- TiAl3 in I4/mmm, Cr on Al's site, the lowest of the inequivalent sites: optB86b-vdW on r2SCAN geometries magnetic moment on the Cr atom 2.36 Bohr magnetons
- wurtzite AlN in P63mc, Ge on Al's site next to Si on Al's site, charge 0, atom: Si with 4 N at 1.70 to 1.80 Å, part of the defect: DFT-r2SCAN Si Bader charge q (ground state) 3.04 e
- ruthenium in P63/mmc, B-C pair (interstitial B and interstitial C), 96-site supercell: DFT-r2SCAN (remark: not checked against measurements; may not be converged with the cell's size; only an order of magnitude, with no vibrational entropy) log10 of the equilibrium association constant K = [XY]/([X][Y]) in dilute solution at 100 °C (pair and free-solute concentrations per host atom) 0.9, log10 of the equilibrium association constant K = [XY]/([X][Y]) in dilute solution at 400 °C (pair and free-solute concentrations per host atom) 0.6
- monoclinic HfO2 in P21/c, Si on Hf's site next to interstitial Cu, charge 0, spin 1/2, about C1 symmetry, nucleus: Cu with 5 O at 2.02 to 2.23 Å, 1 Si at 2.16 Å and 2 Hf at 2.71 to 2.81 Å, part of the defect and with the most spin: PBEsol on HSE06 geometries (remark: transition-metal guests' couplings missed their lab check; much of the isotropic part may be the PAW potential's error; the orbital term is left out, and may be large) isotropic hyperfine coupling constant a_iso for ⁶³Cu 519 MHz
- 4H-silicon carbide in P63mc, C_i-F_i complex, 4H polytype, charge -2, Cs symmetry, local vibrational mode: the only one found about its light atoms, mainly a stretch of C-C: HSE06 at r2SCAN's lattice (remark: further local modes may be missing) harmonic frequency 1327 cm-1
- the aqueous cleavage of the In-O bond of In(OH)2(H2O)-OSi(OH)3 (a cluster model of a silicate of In) by acid hydrolysis with H3O⁺, 3 further explicit waters, etchant at 1 mol/L, hydrolysis: ωB97M-V/C-PCM//B3LYP-D4 (remark: this method missed its lab check; a lower path may exist; the metal has fewer neighbors than in many solids, so may react far more easily than its film; the metal may hold too few waters; ωB97M-V's barriers on metals are below measured ones; forms with a further bridge, which can be much lower, were left out) lg(k/s⁻¹) per bond from Eyring theory at 25 °C and c(etchant) = 1 mol/L 4.7
- monoclinic ZrO2 in P21/c, Ge on Zr's site next to Sc on Zr's site, charge 0, spin 1/2, about C1 symmetry, nucleus: Zr with 7 O at 2.04 to 2.32 Å, 3.68 Å from the atom with the most spin: DFT-HSE06 (remark: a lower, rearranged state exists; the isotropic part is numerically unsure by about 3 MHz; the isotropic part lacks core polarization) ⁹¹Zr isotropic hyperfine coupling constant 2.40 MHz
- fully strained Si0.5Ge0.5 epilayer on (001)-oriented silicon, Ge atom (bonded to 2 Ge at 2.45 to 2.46 Å and 1 Si at 2.52 Å; 2.1 Å from the defect's centre; 6.3 Å into the Si0.5Ge0.5 from the interface) at a Ge vacancy (charge 0; 7.8 Å into the Si0.5Ge0.5 from the interface) in a stack: r2SCAN ΔSCF on HSE06 geometries (remark: atoms' shifts narrowly missed their lab check; one small model of the interface) Ge 2p core-level shift relative to the mean binding energy inside defect-free Si0.5Ge0.5 -0.18 eV
- w-GaN(0001) capacitor (Nb(110) electrodes, shorted, V = 0), 8 cation planes thick, bcc Nb strained to fit the film, single domain, planes counted from the interface that the polarization points away from: r2SCAN+rVV10 (remark: not checked against measurements; an electrode reconstructed; an interface reacted) polar cation–anion offset (out of plane, cation plane no. 7) 0.67 Å, polar cation–anion offset (out of plane, cation plane no. 8) -1.18 Å
- gaseous SnFI2, name: fluorodiiodotin: binary-encounter-Bethe (BEB) theory on G0W0 levels//ωB97X-D3(BJ) (remark: not checked against measurements) 10 eV total electron ionisation (EI) cross-section 0.101 Å², 12 eV total electron ionisation (EI) cross-section 1.49 Å², 15 eV total electron ionisation (EI) cross-section 4.25 Å², 20 eV total electron ionisation (EI) cross-section 8.08 Å², 30 eV total electron ionisation (EI) cross-section 12.6 Å², 50 eV total electron ionisation (EI) cross-section 15.3 Å²
- α-Al2O3 in R-3c, C on Al's site next to Si on Al's site, in its lowest form at each charge: DD-r2SCAN (remark: not checked against measurements) lowest principal value of the defect elastic dipole, q = +2, Fermi energy at the valence-band maximum (expansion positive) -13.6 eV, P_2 (principal elastic dipole components ordered P_1 ≤ P_2 ≤ P_3, positive = expansive), q = +2, E_F = E_VBM -13.6 eV, largest eigenvalue of the defect force-dipole tensor at charge +2, with the Fermi level at the valence band edge (positive when the defect expands the lattice) 17.1 eV
- GeSe2 (amorphous), one H2O molecule, at one cell's bottleneck, centred 2.05 Å from the nearest atom of the undisturbed glass, closest contact H to Se 2.26 Å, at the transition state: r2SCAN+rVV10 (remark: a learned potential made the glass; a lower path may be missing) net AIM charge on the molecule -0.06 e, maximum intramolecular bond length d_max 0.975 Å, largest single-atom displacement of the glass network 0.97 Å, glass deformation energy E_def 0.46 eV
- beta-Ga2O3 in C2/m, Li on Ga's site next to Si on Ga's site, charge 0, spin 1/2, on the Ga site with 4 O at a mean 1.84 Å and the Ga site with 4 O at a mean 1.84 Å, about C1 symmetry, nucleus: Ga with 4 O at 1.81 to 1.89 Å, 1.89 Å from the atom with the most spin: DFT-HSE06 (remark: the isotropic part lacks core polarization) A_iso(⁶⁹Ga) -83.1 MHz, ⁶⁹Ga anisotropic hyperfine parameter b (A∥ = a + 2b) 1.39 MHz
- reaction Ni(CH2CHCH2)(Cp)* → Ni(CH2CHCH)(Cp)* + H* on Si-terminated NiSi2(111) precovered with 2.6 N(CH3)2 per nm², 1.15 nm² cell: rev-vdW-DF2 (remark: this method missed its lab check on clean surfaces' barriers) activation energy from the adsorbed reactant 1.40 eV, apparent activation barrier, referenced to the gas-phase reactant 0.13 eV
- bixbyite indium oxide in Ia-3, Mg_In-Zr_In complex, in its lowest form at each charge: DFT-HSE06 (remark: not checked against measurements) defect relaxation volume for q = 0 -5.4 Å3, min. slope of formation energy vs. (001) biaxial tensile strain across orientational variants of the defect, charge 0 52 meV/%, largest (most positive or least negative) strain derivative of the formation energy among defect orientations, (001) biaxial tension, q = 0 64 meV/%, strain sensitivity of the defect formation energy under [110] uniaxial tensile stress, signed minimum over orientations (q = 0) 13 meV/%, dE_f/dε for uniaxial stress ∥ [110] (ε > 0 in tension, q = 0, max. over orientations) 25 meV/%
- single Sn adatom on a freestanding 1T-HfS2 monolayer: DFT-HSE06 (remark: such sites, shapes and spins missed their lab check) height of the Sn atom above the outermost atomic plane (q = +1) 1.68 Å, Bader net charge on tin in charge state +1 1.18 e, d(Sn–S) to the nearest neighbour at q = 0 2.62 Å, height of the Sn atom above the outermost atomic plane (q = 0) 1.69 Å, Bader net charge on tin in charge state 0 1.13 e, d(Sn–S) to the nearest neighbour at q = -1 2.62 Å